DFT results

r2SCAN meta-GGA predicts that H_i diffusion in Ni3Al (trinickel aluminide) (Pm-3m, cubic) (remark: not checked against measurements; run without spin, though r2SCAN would give the crystal moments) has a migration energy for three-dimensional diffusion excluding zero-point energy of 1.15 eV and a ZPE-corrected migration barrier for 3D diffusion of 1.19 eV.

harmonic transition-state theory on rev-vdW-DF2 gives the WF(a) → W(a) + F(a) dissociation step on the W(110) facet (remark: this method missed its lab check on barriers) a log10 of the rate constant of the forward reaction in s⁻¹ at 200 °C of 2.4, a log10 of the rate constant of the forward reaction in s⁻¹ at 300 °C of 4.1, a log10 of the rate constant of the forward reaction in s⁻¹ at 400 °C of 5.4 and a log10 of the reverse rate coefficient in s⁻¹ per surface site at 300 °C, for unit coverages of the reacting species of 9.8.

r2SCAN meta-GGA predicts that the 14 O atoms (those within 4 Å of the defect) at an O vacancy holding one H (charge -1; as H on metal; the missing O was bonded to 1 In, 1 Ga and 2 Zn; nearest metals Zn at 1.9 Å, Zn at 2.1 Å, In at 2.7 Å, Ga at 2.7 Å and Zn at 3.1 Å) in amorphous InGaZnO4 (remark: not checked against measurements; a learned potential made the glass; metals trap two of the electrons, and in HSE06 such forms are almost never as stable as charge +1; without the cell's charged background, about 0.2 eV higher per unit of positive charge) has a mean initial-state O 1s core-level shift (CLS) in binding energy vs. the same atoms without the defect of -0.11 eV.

a collision-limit estimate on ωB97M(2)//PBE0-D3(BJ) gives the gas-phase reaction [AlFCl2]2 → 2 AlFCl2 (remark: not checked against measurements) an upper-limit estimate of log10(k∞ / s⁻¹) at T = 200 °C of -0.8, an upper-limit estimate of log10(k∞ / s⁻¹) at T = 300 °C of 2.8 and an upper-limit estimate of log10(k∞ / s⁻¹) at T = 400 °C of 5.3.

r2SCAN+rVV10//rev-vdW-DF2 predicts that the reaction SiHCH3* → SiCH3* + H* on Si-terminated TaSi2(10-12) (remark: not checked against measurements; the surface itself rearranges) has a reaction energy for separately adsorbed reactants and products of -0.22 eV.

PBEsol + Landauer transport predicts that the Σ75 (7-51)[11-2] symmetric tilt grain boundary in bcc Mo (remark: the same calculation in r2SCAN missed its lab check) has an AR of 0.657 fΩ m², a mean electron reflection probability of 44.6 % and a G/A (Landauer) of 0.6783 ×10¹⁵ S/m².

LAK on r2SCAN geometries predicts that an O atom (bonded to 1 Ga and 3 Zn; 3.46 Å from the defect) at interstitial H (charge -1; as a hydroxyl; nearest metals Ga at 2.4 Å, Zn at 2.6 Å, In at 2.9 Å, Zn at 3.0 Å and Zn at 3.0 Å) in amorphous In-Ga-Zn oxide (In:Ga:Zn = 1:3:2) (remark: such values missed their lab check; a learned potential made the glass; metals trap two of the electrons, and in HSE06 such forms are almost never as stable as charge +1; includes a lasting rearrangement of the glass) has a nuclear quadrupole coupling constant C_Q of ¹⁷O of 2.18 MHz.

r2SCAN meta-GGA predicts that a Ga atom (neighbours O at 1.84, 1.84 and 1.85 Å; H at 1.57 Å; nearest metal Ga at 3.08 Å; 1.57 Å from the defect) at interstitial H (charge -1; as H on metal; nearest metals Ga at 1.6 Å, Ga at 2.1 Å, Ga at 3.0 Å, Ga at 3.1 Å and Zn at 3.3 Å) in amorphous Ga-Zn oxide (Ga:Zn = 5:1) (remark: such values missed their lab check; a learned potential made the glass; usually not the lowest form at this charge; includes a lasting rearrangement of the glass) has a nuclear quadrupole coupling constant C_Q of ⁷¹Ga of -13.4 MHz and an electric-field-gradient (EFG) asymmetry η of 0.79.

r2SCAN+rVV10 predicts that Hf0.75Zr0.25O2, polar orthorhombic Pca21 structure, O sublattice 1.56% vacant with no charge compensation (zero stress, one Hf24Zr8O63 SQS supercell, coherent switching, oxygen moving across the cation planes, Pbcm pathway) (remark: not checked against measurements) has a ferroelectric switching barrier of 149.4 meV per formula unit, an energy difference between the reversed and initial states at fixed dopant positions of 1.9 meV per formula unit and a half of the polarisation reversal 2P_s along the c-axis of 66.9 μC/cm².

rev-vdW-DF2 predicts that the surface reaction Ir(cyclo[C(CHCH3)CHCHCHCH])(chd)(ads) → Ir(chd)(ads) + cyclo[C(CHCH3)CHCHCHCH](ads) on Ir(211) (chd: 1,3-cyclohexadiene) (remark: this method puts whole depositions too far uphill) has a reaction energy for separately adsorbed reactants and products of -0.75 eV.

HISS predicts that interstitial F in amorphous In-Ga-Zn oxide (In:Ga:Zn = 1:4:1) (at a site where it rests at charge -1 as a fluoride ion, with F bonded to Zn at 2.06 Å, Zn at 2.14 Å, In at 2.20 Å, Fermi level at the conduction band minimum, against ½F2) (remark: a learned potential made the glass; not checked against measurements; one site in one model) has a defect formation energy, q = -1 of -3.88 eV.

r2SCAN+rVV10 gives an inhibitor layer of trimethylamine (bound by NMe3 → NMe3*) on a-HfO2 with an OH site density of 6.7 sites/nm² (lateral cell area: 1.19 nm²) (remark: this method missed its lab check on layers' densities and losses; one patch of a glass that a learned potential made; this layer may not form) a differential adsorption reaction energy per molecule, 0 → 0.8 molecules/nm² (negative = exothermic) of -1.22 eV.